DFT results

r2SCAN+U gives FeO4SnZn in P4_122, No. 91 an effective mass of electrons of 0.30 m0.
r2SCAN with spin–orbit coupling predicts that C10H13BrN2O4 in P21 has a band gap Eg including spin-orbit coupling (r2SCAN) of 2.16 eV.
r2SCAN predicts that AlFeRuTa in F-43m, No. 216 has a cohesion energy calculated with SO coupling of 5.99 eV atom⁻¹.
r2SCAN predicts that AcO6ScU in P-31c, No. 163 has an energy offset between the first and second valence bands of 0.19 eV.
r2SCAN+rVV10 predicts that Al2Sb4Sr3 in C2/m, No. 12 has a calculated Eg^SOC of 0.00 eV.
r2SCAN gives CaHfIr2Nb in I-4m2, No. 119 an interband ε2 at 3 eV of 11 and an interband ε2 at 5 eV of 12.
HSE06 gives AsCs2Tl in Amm2, No. 38 a calculated bandgap of 0.68 eV.
r2SCAN gives C4Hf6Pd in Cmcm, No. 63 a mean Bader charge on hafnium atoms of 1.79 e, a mean Bader charge on palladium atoms of -2.07 e and a mean Bader charge on carbon atoms of -2.17 e.